Calculated properties

Formula	System	Functional	Remark	Result
gaseous Ta(OMe)2	name: dimethoxotantalum	r²SCAN-D4//ωB97X-D3(BJ)	a ground state's spin is unsure	electronic energy of the quartet relative to the doublet 0.05 eV
H-covered Si(001)-2×1, with one Ge atom just under the site	reaction BH3(g) + H* → BH2* + H2(g) (exchange with a surface group; the two bonds swap partners) at a surface Si atom, 2.36 nm² cell	rev-vdW-DF2//r²SCAN+rVV10	not checked against measurements; other bonds change too	E(separated products) − E(separated reactants) -0.25 eV